DFT results

crystal; symmetry; system; functional; remark; result; experiment
ZnTl₂SiTe₄; I4̄2m; temperature: 600, bands: hse06, carriers: holes, doping: 19; strained cells' stresses (r²SCAN); -; input longitudinal modulus for the AMSET calculation 43 GPa; -
platinum disulfide (PtS₂); P2/m; -; vdW-DF-cx; -; net spin moment 0.0 μ_B/atom; -
W₆MnO₁₂; R3̄; -; r²SCANh; -; formation energy from the elements -2.0 eV per atom; -
CuRh₃La₂Ge₄(104); P4̄m2; -; DFT-r2SCAN; -; E_surf 1.1 J/m²; -
Lu4Cu3ZnSn4; P-43m; -; DFT-r2SCAN; -; "shear modulus G 55 GPa; Young's modulus E 137 GPa"; -
In₇YN₈; P3m1; -; DFT-r2SCAN; -; ion-clamped dielectric constant (r²SCAN) 7.80; -
MoSm₆O₁₂; R3̄; -; DFT-r2SCAN; 4f moments left out; net spin moment 0.0 μ_B/atom; -
Ba2Sr2Bi3SnO12; R-3; -; r²SCAN+rVV10; -; "minimum plasma energy over polarizations 2.09 eV; second-largest principal plasma energy ħω_p as a fraction of the largest 1; α_sol (flat surface) 79 %; luminous transmittance in daylight (200 nm film) 11 %; −ε′/ε″ (555 nm) 0.00; spectral reflectance at 555 nm 10 %"; -
AlZnAsSe; Pmn2₁; -; r²SCAN+rVV10; -; "r2SCAN-BTE κ_l ∥ a at 300 K 16.84 W m⁻¹ K⁻¹; b-axis lattice thermal conductivity at 300 K from the Boltzmann transport equation with r2SCAN 15.18 W m⁻¹ K⁻¹; lattice thermal conductivity κ_L in the c direction at 300 K from the phonon BTE with the r2SCAN functional 15.34 W m⁻¹ K⁻¹; r2SCAN BTE mean free path Λ_50 at 50% thermal conductivity accumulation at 300 K 159.6 nm; average LTC at 300 K excluding isotope scattering, from r2SCAN Boltzmann transport calculations 16.39 W m⁻¹ K⁻¹; Γ_4ph/Γ_total of heat-carrying phonons at 300 K (r2SCAN, BTE) 11.5 %"; -
MgBe7Te8; Cmc21; -; r²SCAN+rVV10; -; "shear modulus G 35 GPa; Young's modulus E 87 GPa"; -
BiCa₅LiS₂F₁₀; I4mm; -; DFT-r2SCAN; -; volume 15 Å³ per atom; -
β-vanadium pentoxide; -; -; r²SCAN+rVV10; -; "mass per unit volume 3.87 g/cm^3; energy relative to competing phases 16 meV atom⁻¹; cohesive energy of the solid 5.94 eV per atom"; "V2O5 (orthorhombic, Pmmn): cohesive energy = 3802 kJ/mol (atomization energy at 0 K); V2O5 (rhombic, Pmmn): density = 3.357 g/cm³ (291 K)"
Sn₃TiO₈; Immm; -; DD-RSH-CAM with spin-orbit coupling; -; theoretical energy by which the lowest direct gap exceeds the band gap with the DD-RSH-CAM functional 0.00 eV; -
Sn₄TiS₆; Cc; -; HSE06, on the structure from r²SCAN+rVV10; -; optical dielectric constant ε_∞ calculated with HSE06 7.64; -
Ca₇Cr₄O₂₄P₂; P1; -; r²SCAN+U; -; formation energy from the elements -2.7 eV per atom; -
vanadium monosulfide (VS); Pmmn; -; DFT-r2SCAN; -; formation energy from the elements -1.2 eV per atom; VS (phase not stated): formation enthalpy = -188 kJ/mol (298 K)